Task: estimate the PBE0-D3(BJ) on r2SCAN+rVV10 geometries result for one Ne atom in non-crystalline MgAl2O4 (lowest-energy interstitial site of one cell, centre 2.49 Å from the nearest pristine host atom, shortest contact with the host Ne···Mg 2.50 Å) (remark: not checked against measurements; a learned potential made the glass).
Answer: solution energy (from the free gas, negative if bound) 0.17 eV

Task: estimate the r2SCAN result for the F-vacancy pair (F_i–V_Sc) in cubic scandium trialuminide (Pm-3m) (remark: not checked against measurements).
Answer: formation energy relative to that of F's most stable site (extreme Al-rich limit, where a native defect costs no energy) 0.00 eV, formation energy relative to that of F's most stable site (extreme Sc-rich limit, where a native defect costs no energy) 2.11 eV and formation energy relative to that of F's most stable site (chemical potentials midway between their two extremes) 0.39 eV